Calculated properties

## Cu (space group Fm-3m), solute element W at the (100)-oriented free surface, stepped (9 -1 1) surface without reconstruction, 11.4 Å terraces, steps parallel to [011], one first-layer Cu at the terrace center replaced by W for every 7.6 Å of step
RPBE on rescaled PBEsol geometries results
remark: relaxed with another moment than this method's
magnetic moment of W: 1.5 μB